Ir deposition on an Ir(111) substrate by thermal ALD with sequential exposures to Ir(CH2CHCH2)(CO)3 and then O3, doses: 10 Pa for 2 s then 100 Pa for 10 s, with 5 s purges by a mean-field microkinetic model on optB88-vdW//rev-vdW-DF2 (worse than guessing on published processes) (remark: this model missed its lab check; the model has no sink for the precursor's carbon, so any that stays limits growth; saturation is unsure, as dense layers rebuild the surface; unlimited, CVD-like growth from an endless supply of gas, with solid C favoured; the outcome rests on a by-product's vapour pressure, which is very unsure) → net number of Ir atoms deposited per unit area per cycle at 400 °C 1400 atoms/nm²